First-principles data

* P on the Mo site at the tetragonal MoSi2(110)/O-terminated α-quartz SiO2(0001) coincidence interface, one impurity atom per 1.59 nm², near-coincidence match of 9:7 surface cells, in-plane rotation 19°, misfit accommodated by straining SiO2 4.4% and 4%: r²SCAN (remark: this method missed its lab check; an idealized interface, with no sites tried inside the SiO2; the partner has distorted; the conductor would break within itself first; the fracture surfaces are metastable; the bare oxygen-rich face may have a lower form) Rice-Wang change in the work of separation per solute atom (negative if embrittling) (solute on the MoSi2 fracture surface) -0.88 eV, change in the work of separation per area (solute on the MoSi2 fracture surface) -0.09 J/m²
* H/Si0.5Ge0.5(100)-(2×1) at a coverage of 1 H per dimer atom, recoil ejection of H from the surface, kicked atom H, the highest in the slab, with 1 H-Ge bond to the surface, launched at 50° to the outward surface normal, azimuth random among open directions, cell area 1.22 nm², 0 K: r2SCAN molecular dynamics (remark: not checked against measurements; a weaker kick sends it skimming sideways, and might free it in the end) threshold recoil energy 3.94 eV, ratio of the threshold recoil energy to the frozen-atom removal energy 1.24
* pristine (110) facet of Mo, ordered monolayer of the alcohol C10H5F17O (R-OH → RO* + ½ H2, R = 1H,1H,2H,2H-perfluorodecyl), surface density 3.58 molecules per nm², 1 in each cell: BEEF-vdW on rev-vdW-DF2 geometries (remark: not checked against measurements) reaction energy per molecule (from the uncoated surface and the gas, negative if favourable) -2.26 eV, work function of the uncoated surface 4.79 eV
* H-terminated Si(110) (one H per surface Si atom), etch step (*Si)(*SiH)2Si• + BCl3(g) → (*Si)(*SiH)2SiCl + BCl2(g) (the dangling bond taking Cl from BCl3), A_cell = 1.25 nm²: r2SCAN+rVV10 Si-Cl distance at the transition state (a bond that the reaction forms) 2.18 Å, Cl-B distance at the transition state (a bond that the reaction breaks) 2.20 Å
* reaction Rh(EtCp)(chd)* → Rh(EtCp)* + chd* on Rh(211) precovered with 7.9 NH per nm², 1.78 nm² cell, chd: 1,3-cyclohexadiene: r2SCAN+rVV10//rev-vdW-DF2 (remark: the same calculation in rev-vdW-DF2 missed its lab check on clean surfaces' barriers; the slab's lower magnetic state isn't used) activation barrier from the adsorbed reactant 0.75 eV
* hexagonal La2O3 (P-3m1), Hf–vacancy defect pair (Hf_La–V_La), charge -1, spin 1/2, about C1 symmetry, nucleus: La with 8 O at 2.38 to 2.89 Å, 2.79 Å from the atom with the most spin: DD-PBE0 on HSE06 geometries (remark: this charge is never the stable one; not fully relaxed) net spin on the atom (in its Voronoi cell) -0.009 electrons
* N segregant at the Σ3 (111)[1-10] STGB in bcc Ta, 0.76 nm² per solute atom: r²SCAN (remark: only its sign was checked against measurements; the host has moments that may be an artifact) Rice-Wang change in the work of separation per solute atom (negative if embrittling) (solute at its most stable site on either fracture surface) 0.47 eV, change in the work of separation per area (solute at its most stable site on either fracture surface) 0.10 J/m²
* an α-In2Se3-type monolayer of AlGaSeTe2 (Te-Al-Se-Ga-Te from the bottom), the polar form is the one with its fourfold metal below, in a form with one fourfold metal, as in the polar form, but sheared, on the polar form's lattice: r2SCAN+rVV10 (remark: not checked against measurements; the gap closes away from the polar form, so it's sensitive to the k-mesh; the polar form is unstable) energy relative to the polar form -3.77 meV per 5-atom cell
* Si grain-boundary diffusion in fcc Al along the Σ5 (210)[001] symmetric tilt boundary: GGA-PBEsol (remark: the same calculation in r2SCAN missed its lab check) segregation energy from its most stable site in bulk Al (negative if bound) -0.30 eV
* bare α-Al2O3(1-102) slab, ordered monolayer of the thiol C6H6S (R-SH → RS* + H*, R = phenyl, H* on a surface anion), surface density 4.11 molecules per nm², 2 in each cell: rev-vdW-DF2 (remark: not checked against measurements) reaction energy per molecule (from the uncoated surface and the gas, negative if favourable) -1.58 eV, reaction energy per area (from the uncoated surface and the gas, negative if favourable) -6.5 eV/nm²
* CuAl2 (I4/mcm), free-standing 1.12 nm thick (101) film, 18 atomic layers, both faces Al-terminated and cut 0.34 Å above the next Cu layer, with 4.3 F atoms/nm² adsorbed in an ordered layer on the top face, 300 K, current along [1-1-1], by projection on atomic spheres: r²SCAN share of the ballistic conductance (on the adsorbed F) 1.0 %, share of the ballistic conductance (layer 1 from the top, Al) 2.1 %, share of the ballistic conductance (layer 2 from the top, Cu) 8.6 %, share of the ballistic conductance (layer 3 from the top, Al) 4.0 %, share of the ballistic conductance (layer 4 from the top, Al) 4.0 %, share of the ballistic conductance (layer 5 from the top, Cu) 8.9 %
* β-Ga2O3 film (C2/m phase, (100) orientation, free-standing, 6 cation layers), Miller indices w.r.t. a = 12.2, b = 3.0, c = 5.8 Å, 2 by 1 supercell, clean, 1 V_O and 2 Mg_Ga per 35 Å², dopants in the middle of the film: LDA on r2SCAN+rVV10 geometries (remark: not checked against measurements) solution energy (taking up rock-salt MgO and giving off β-Ga2O3) 0.990 eV per Mg, magnitude of the change on doping in the vacuum-level step 0.14 eV
* surface reaction H2(a) → 2 H(a) on ruthenium (0001) precovered with 3.1 Me-amd per square nanometre, 1.59 nm² cell, Me-amd: N,N'-dimethylacetamidinate: r2SCAN+rVV10//rev-vdW-DF2 (remark: the same calculation in rev-vdW-DF2 missed its lab check on clean surfaces' barriers; an adsorbed state may be short-lived; no saddle was found on the path) energy of the proposed path's top above the adsorbed reactant 0.04 eV
* freestanding TiO2 thin film with (001) surfaces and 6 cation layers derived from the orthorhombic α-PbO2-type structure (Pbcn), 2 HF adsorbed per side per 50 Å², (2×1) surface unit cell, indices of the 4.5 × 5.5 × 4.9 Å bulk cell: r2SCAN+rVV10 (remark: not checked against measurements) surface stress along the cell's 9.07 Å edge (positive if tensile) 0.09 N/m, surface stress perpendicular to the cell's 9.07 Å edge (positive if tensile) -0.17 N/m, magnitude of the shear surface stress along the cell's 9.07 Å edge 0.03 N/m
* amorphous phase of In-Ga-Zn-O with 2:1:3 cation stoichiometry, In atom (neighbours O at 2.06, 2.07, 2.24, 2.25 and 2.42 Å; H at 1.95 Å; nearest metal In at 3.12 Å; 1.95 Å from the defect) at an O vacancy holding two H (charge +2; as one H on metal and a hydroxyl; the missing O was bonded to 2 In and 2 Zn; nearest metals In at 2.1 Å, In at 2.2 Å, Zn at 2.6 Å, Zn at 3.1 Å and Zn at 3.2 Å): r2SCAN ΔSCF (remark: not checked against measurements; a learned potential made the glass; without the cell's charged background, about 0.2 eV higher per unit of positive charge) core-level In 3d binding-energy shift (relative to its element's mean in the defect-free film) 0.13 eV
* amorphous indium-gallium oxide (3:1 In:Ga), Ga atom (bonded to 4 O; 2.89 Å from the defect) at an O vacancy (charge 0; the missing O was bonded to 4 In; nearest metals In at 1.7 Å, In at 2.3 Å, In at 2.6 Å, In at 2.7 Å and Ga at 2.9 Å): HSE06 on r2SCAN geometries (remark: such values missed their lab check; a learned potential made the glass; it may ionize in a larger cell) quadrupole coupling C_Q of ⁷¹Ga 22.3 MHz
* F-terminated amorphous HfO2 (6.7 F nm⁻²), surface Hf atom (bonded to 7 O, and to F of the adsorbate; 4.5 Å below the adsorbate-free surface's top heavy atom) beside reacted F2 (split into 2 × F (on Hf)), coverage 0.84 × 10¹⁴ cm⁻²: HSE06 ΔSCF on r2SCAN+rVV10 geometries (remark: its lab check passed, but had no case like this; one small patch, and a learned potential made the glass; the surface is metastable, as it has a lower form; its calibration, in a metal, may not carry over; other products may be lower; less sure for a transition metal in a compound) core-level Hf 4f7/2 binding energy (from the vacuum level of the adsorbate-free surface, calibrated to one measured line) 22.07 eV
* Pd2Si (P-62m), Hf-for-Pd substitution, lowest-energy inequivalent site, rich limits bounded by the elemental phases or spontaneous vacancy formation, competing compounds not considered: RPBE on r2SCAN geometries (remark: not checked against measurements; the whole cell distorts, so it may depend on the cell's size) solution energy (Pd-rich, Hf from bulk Hf) -0.17 eV, solution energy (Si-rich, Hf from bulk Hf) -1.16 eV
* amorphous InGaZnO4 of low density (4.75 g/cm³), Ga atom (neighbours O at 1.85, 1.87 and 1.90 Å; nearest metal Ga at 3.23 Å; 2.91 Å from the defect) with the most spin in its sphere at an O vacancy holding one H (charge 0; as H on metal; the missing O was bonded to 2 In, 1 Ga and 1 Zn; nearest metals In at 1.9 Å, In at 2.5 Å, Zn at 2.6 Å, Ga at 2.9 Å and Zn at 3.4 Å): HSE06 on r2SCAN geometries (remark: a learned potential made the glass; it may ionize in a larger cell; this form is never the stable one in HSE06) net s spin on the atom (in its PAW sphere) 0.139 electrons, net p spin on the atom (in its PAW sphere) 0.081 electrons, net d spin on the atom (in its PAW sphere) 0.009 electrons
* W (Im-3m), periodically ordered alloy containing 1 Mn_W per 16 W lattice sites, neutral W15Mn supercell, space group Pm-3m, uniaxial tension along [100], transverse stresses relaxed: GGA-PBEsol (remark: may be of another magnetic state) true tensile stress (at 1% tensile strain) 3.79 GPa, true tensile stress (at 2.5% tensile strain) 9.05 GPa, true tensile stress (at 5% tensile strain) 16.7 GPa, true tensile stress (at 7.5% tensile strain) 22.5 GPa, true tensile stress (at 10% tensile strain) 25.7 GPa, true tensile stress (at 12.5% tensile strain) 26.7 GPa
* interstitial In atom in the vicinity of the a-Al2O3/a-InGaZn4O7 interface, 4.7 Å into the amorphous InGaZn4O7 from interface 2, bonded to 5 O at charge +3, Fermi level at the VBM of amorphous InGaZn4O7, against tetragonal In: HSE (remark: one site in one model; includes a wider rearrangement of the stack; the defect moves or rebonds away from this site; a hybrid's energy for a metal is a doubtful reference; not checked against measurements) formation energy (charge +3) -5.76 eV
* reaction Al(acac)Cl* → Al(acac)* + Cl* on Al-terminated NiAl(100), acac: acetylacetonate: RPBE//rev-vdW-DF2 (remark: this method puts whole depositions too far uphill) reaction energy (each species adsorbed separately) 0.53 eV
* cubic In2O3, Si–Zn defect pair (Si_In–Zn_In), charge +1, spin 1/2, on the In site with 6 O at a mean 2.19 Å and the In site with 6 O at a mean 2.19 Å, about C1 symmetry, nucleus: In with 6 O at 2.10 to 2.29 Å, 2.2 Å from the atom with the most spin: HSE (remark: a lower, rearranged state exists; the isotropic part lacks core polarization) principal ¹¹⁵In hyperfine value (smallest in size) -75.8 MHz, principal ¹¹⁵In hyperfine value (middle in size) -77.5 MHz, principal ¹¹⁵In hyperfine value (largest in size) -79.2 MHz
* B-Nb2O5 (C2/c), Rh-for-Nb substitution: DD-RSH-CAM (remark: less sure for a partly filled d or f shell) transition level above valence band (+2/+1) 1.46 eV, transition level below conduction band (+2/+1) 3.35 eV, transition level above valence band (-1/-2) 2.42 eV, transition level below conduction band (-1/-2) 2.39 eV